First-principles data

1. Al2GaZnMg (I4mm, tetragonal), In(Al), substituted fraction x = 1/10: HSE12s DOS near EF (about ±0.4 eV) 0.209 states/eV per atom
2. Sn2Si7C (R3m, rhombohedral): N12 DOS near EF (about ±0.4 eV) 0.110 states/eV per atom
3. Sr2NiAuN (P4/mmm): PBEsol DOS near EF (about ±0.4 eV) 0.484 states/eV per atom
4. Al4Rh3Ru (Pmmm, orthorhombic), Ru(Rh)^{0} (site 1 of 2), 32-atom host supercell: r2SCAN DOS near EF (about ±0.4 eV) 0.218 states/eV per atom
5. Pd6NbMg (P4/mmm, tetragonal), V(Mg)^{0}, 32-atom host supercell: r2SCAN DOS near EF (about ±0.4 eV) 0.633 states/eV per atom
6. Ti3Zr4N7 (P-1, triclinic): PBEsol DOS near EF (about ±0.4 eV) 0.370 states/eV per atom
7. PtRhYSi2 (P4/nmm, tetragonal), V(Y)^{0}, 40-atom host supercell: PBEsol DOS near EF (about ±0.4 eV) 0.348 states/eV per atom
8. CuRu2Nb (P4/mmm, tetragonal), Cu(Nb)^{0}, 32-atom host supercell: HSE06 DOS near EF (about ±0.4 eV) 0.664 states/eV per atom